First-principles data

VNi2Ga [Fm-3m]
functional: PET-OMat-S (machine-learned potential)
lowest Γ-point phonon frequency excluding acoustic modes (imaginary reported as negative): 129.8 cm-1

CaAgAsO4 [I-4]
functional: r²SCAN
atomic volume: 18 Å^3/atom

TiPd2Sb [P4/mmm]
functional: r²SCAN
ρ_ab (phonon-limited, 300 K): 35.52 μΩ cm
phonon resistivity ρ_ph parallel to c at T = 300 K: 19.70 μΩ cm
electron-phonon coupling parameter: 0.296
average distance an electron travels between collisions at 300 K: 6.663 nm

Na2NiO2 [R-3m], constrained to the Ag2NiO2 lattice
functional: HISS
remark: doubtful: it relaxed to a cell whose proportions differ from the given one's by over 8%
average DOS within approximately ±0.2 eV of the Fermi level: 0.186 states/eV per atom
degree of spin polarisation around E_F: 80.99 %
highest spin moment of any atom: 1.693 Bohr magnetons

Mg2ZnAs2 [P3m1], (0001) plane strained biaxially by -1.5%
functional: SCAN
calculated direct band gap: 1.217 eV

AlB2N2P [I-4m2]
functional: PBEsol
lowest Γ-point phonon frequency excluding acoustic modes (imaginary reported as negative): 275.2 cm-1
lattice thermal conductivity at 300 K, averaged over x, y and z: 64.59 W/(m K)
300 K lattice thermal conductivity (LTC) transverse to the c axis: 73.65 W/(m K)
directionally averaged lattice thermal conductivity at 300 K without isotope scattering: 66.41 W/(m K)

LiLaS2 [P-3m1]
functional: HSE06
ΔE_f: -1.9 eV per atom

Ge5STe4 [R-3m]
functional: PBEsol
K_0: 59 GPa

Ti4Co3Cu [Pmmm], shear strain of +1.5% between the [100] and [010] directions
functional: LDA
average DOS within approximately ±0.2 eV of the Fermi level: 1.204 states/eV per atom
highest spin moment of any atom: 0.000 Bohr magnetons

Hf2VC2 [R-3m]
functional: HSE06
average DOS within approximately ±0.2 eV of the Fermi level: 0.452 states/eV per atom
elastic constant C11: 348.9 GPa
elastic constant C12: 120.8 GPa
elastic constant C13: 68.65 GPa
elastic constant C33: 364.0 GPa
elastic constant C44: -197.7 GPa

Pt2CuIn [I4/mmm]
functional: r²SCAN
atomic volume: 15 Å^3/atom

CdPb2SnTe4 [P2/m]
functional: r²SCAN
atomic volume: 32 Å^3/atom

Ag2HgGeTe4 [I-42m], (100) plane strained biaxially by +0.5%
functional: rev-vdW-DF2
total energy per atom referenced to zero strain: 0.099 meV per atom
mean biaxial stress (tension positive): 0.150 GPa

HfTaC2 [Pmmn]
functional: r2SCAN+SOC
calculated energy band gap: 0.0 eV

2H-AuAlO2
functional: r²SCAN
K_0: 196 GPa

full-Heusler MnFe2Si, (110) plane strained biaxially by -1.6%
functional: r²SCAN
remark: without LO-TO splitting
maximum zone-center phonon frequency (no LO-TO splitting): 385 cm-1